We ran DFT-PBE on a sheet of TiSnSe<sub>4</sub> and found that its work function Φ is 5.81 eV.
When a sheet of SbNbSe<sub>4</sub> (isotropic in-plane strain of +3%) is calculated with DFT-PBE, the work function Φ is 5.45 eV.
When a sheet of ZrSnSe<sub>4</sub> (uniaxial strain of -1.2% in the sheet plane, transverse to the shortest primitive vector) is calculated with DFT-PBEsol, the work function Φ is 5.91 eV.
When a sheet of V<sub>3</sub>Se<sub>4</sub>S<sub>2</sub> is calculated with DFT-PBE, the work function Φ is 5.05 eV.
We ran vdW-DF-C09 on a sheet of TaWMoS<sub>6</sub> and found that its work function Φ is 5.82 eV.
When a sheet of CuNiO4 is calculated with DFT (LDA) (remark: doubtful), the work function Φ is 8.00 eV.
When a sheet of Nb4Te3SSe4 (+3.2% uniaxial strain along a shortest lattice vector) is calculated with DFT-r2SCAN (remark: doubtful), the work function Φ is 5.05 eV.
When a sheet of TaWS<sub>2</sub>Se<sub>2</sub> (uniaxial strain of -0.8% in the sheet plane, transverse to the shortest primitive vector) is calculated with DFT-PBE (remark: doubtful), the work function Φ is 5.52 eV.